According to HSE06, SmMn2InSi2O10 (C2) (remark: 4f levels left out) has a calculated minimum vertical gap between the valence and conduction bands of 3.61 eV and a calculated band-gap energy (incl. SOC) of 3.51 eV.

According to r2SCAN, Zn2HfGeO6 (P-1) has a calculated minimum vertical gap between the valence and conduction bands of 3.32 eV.

According to r2SCAN+U, copper molybdenum oxide (Cu2MoO5) (I41/a) has a calculated minimum vertical gap between the valence and conduction bands of 1.75 eV.

According to r2SCANh, cesium bismuth copper sulfide (Cs2BiCu3S4) (C2/m) has a calculated minimum vertical gap between the valence and conduction bands of 2.24 eV, a mass density of 5.02 g cm⁻³ and an E_hull (compound itself excluded from the hull) of 36 meV per atom.

According to HSE06, Al2(P2O6)(O2) (P-1) has a calculated minimum vertical gap between the valence and conduction bands of 5.60 eV.

According to HSE06, potassium calcium yttrium telluride (K3CaY3Te7) (R3m) has a calculated minimum vertical gap between the valence and conduction bands of 1.67 eV and a calculated band-gap energy (incl. SOC) of 0.84 eV.

According to HSE06, copper iron oxide (Cu5FeO4) (C2) has a calculated minimum vertical gap between the valence and conduction bands of 1.95 eV, a mass density of 5.27 g cm⁻³ and an E_hull (compound itself excluded from the hull) of 49 meV per atom.

According to HSE06, CsK4BaMg8Ga8(NO)F48·2H2O (P1) has a calculated minimum vertical gap between the valence and conduction bands of 3.78 eV and a calculated band-gap energy (incl. SOC) of 3.78 eV.